First-principles data

- amorphous In-Ga-Zn oxide (In:Ga:Zn = 1:3:6), O atom (neighbours Ga at 1.83 Å (which has 4 O), Zn at 2.05 Å (4 O), Zn at 2.20 Å (4 O), In at 2.24 Å (5 O); 3.28 Å from the defect) at an O vacancy (charge +2; the missing O was bonded to 1 Ga and 3 Zn; nearest metals Zn at 2.1 Å, Zn at 2.4 Å, Ga at 2.5 Å, Ga at 2.9 Å and Zn at 3.2 Å): r2SCAN ΔSCF (remark: not checked against measurements; a learned potential made the glass; the structure isn't a minimum in HSE06; includes a lasting rearrangement of the glass; without the cell's charged background, about 0.2 eV higher per unit of positive charge) ΔBE(O 1s) relative to the O mean in the defect-free film 0.11 eV
- CH₃C adlayer on the Ru(0001) surface, supercell area of 1.02 nm²: RPBE//rev-vdW-DF2 (remark: a forced packing, past saturation) adlayer formation energy per adsorbate at 12.8/nm², with gaseous CH₄ and H₂ as reference states 3.00 eV
- pristine W(110), reaction MoCl5 → MoCl4* + Cl* at a full inhibitor layer of trichloro(propyl)silane (bound by Si(nPr)Cl3 → SiC3H7* + 3 Cl*; 1.3 per nm²), 10 Pa gas pressure, 1.48 nm² cell: transition-state theory on rev-vdW-DF2//r2SCAN+rVV10 (remark: not checked against measurements; from a constrained structure, not a true saddle; its electronic state is in doubt; other bonds change too; the inhibitors move aside, over an unknown barrier; with estimated vibrations) log10 of the net rate per site in s⁻¹ at 250 °C, ignoring competing reactions 4.1, log10 of the net rate per site in s⁻¹ at 400 °C, ignoring competing reactions 4.1, log10 of the net rate per site in s⁻¹ at 550 °C, ignoring competing reactions 4.0
- an extra H atom in amorphous Pd78Cu6Si16, in one cell, at the most stable site, with nearby atoms Pd 1.81, Pd 1.81, Pd 1.87, Pd 1.87 Å away, without zero-point energy: r²SCAN (remark: this method missed its lab check on diffusion barriers; a learned potential made the glass) ΔE_sol per atom from H₂(g) at the lowest-energy site -0.21 eV
- reconstructed fluorinated rutile TiO₂(110) surface with terminal and bridging F, after adsorption of 0.9 HF/nm², 1.15 nm² supercell: RPBE//r2SCAN+rVV10 (remark: sensitive to the slab's thickness) shift of the vacuum level from the unmodified surface, relative to the potential deep in the slab -0.05 eV
- the aqueous cleavage of the Si-O bond of Si(CH3)2F-OSiH3 (a cluster model of a low-k organosilicate) by OH⁻, 3 further explicit waters, etchant at 1 mol/L, associative path: r2SCAN-D4/SMD//B3LYP-D4 (remark: this method missed its lab check) complexation free energy at 25 °C (reactant complex minus separated reactants) 35.8 kJ mol⁻¹, ΔG of TS1 for Si-O bond formation at 25 °C with respect to the separate reactants 46.5 kJ mol⁻¹, Gibbs free energy of the intermediate (adduct) relative to the separated reactants at 25 °C 23.9 kJ mol⁻¹, ΔG(isolated reactants → transition state 2) for cleavage of the Si–O bond at 25 °C 29.7 kJ mol⁻¹, ΔG of the product complex vs. separated reactants (25 °C) -10.6 kJ mol⁻¹
- H-segregated Ru(0001)/TaN(0001) coincidence interface, with TaN in the WC prototype and N-terminated, one impurity atom per 1.01 nm², near-coincidence match of 16:13 surface cells, in-plane rotation 13.9°, misfit accommodated by straining TaN 2.2% and 2.2%: r²SCAN (remark: not checked against measurements; an idealized interface, with no sites tried inside the TaN; the fracture surfaces are metastable) ΔEFS of an interstitial solute, bulk Ru site to Ru fracture surface (negative if bound) -0.96 eV
- gas-phase dissociative ionization e⁻ + AlCl2(dmae) → AlCl2⁺ + dmae + 2 e⁻, dmae: 2-dimethylaminoethoxo: PBE0-D3(BJ)//ωB97X-D3(BJ) (remark: not checked against measurements) thermodynamic threshold (T = 0 K) 13.74 eV
- reaction 1/2 Mo(s) + H2O(g) → 1/2 MoO2(s) + H2(g): r2SCAN+rVV10//rev-vdW-DF2 (remark: not checked against measurements) electronic energy change of the reaction, ΔE -0.76 eV, reaction free energy at 200 °C with each gas at 1 bar -0.72 eV, reaction free energy at 300 °C with each gas at 1 bar -0.67 eV, reaction free energy at 400 °C with each gas at 1 bar -0.63 eV
- surface reaction cyclo[CH(O)CHCHCHCH](ads) → Cp(ads) + O(ads) on Mo(321): RPBE//rev-vdW-DF2 (remark: not checked against measurements) energy of reaction with all species adsorbed separately -2.06 eV
- α-quartz O₂Si, C substituting for Si paired with the Li interstitial, charge -1, C1 symmetry, atom: the defect's C, with 2 O as neighbours: r²SCAN highest single-atom vibrational wavenumber with all other atoms frozen 973 cm-1, Einstein wavenumber along the intermediate principal axis (all other atoms fixed) 868 cm-1, single-atom vibrational frequency in the softest direction with all other atoms frozen 297 cm-1
- Cl/Si(100) at a coverage of 6.8 nm⁻² (substrate initially bare with p(2×2) buckled dimers), recoil ejection of Cl from the surface, outermost Cl atom with 1 Cl-Si bond to the surface, recoil along the outward surface normal, 1.18 nm² cell, 0 K: r2SCAN molecular dynamics (remark: not checked against measurements) estimated outward kinetic energy of the ejected Cl atom after a recoil of 5.109 eV 0.16 eV, estimated outward kinetic energy of the ejected Cl atom after a recoil of 5.991 eV 1.26 eV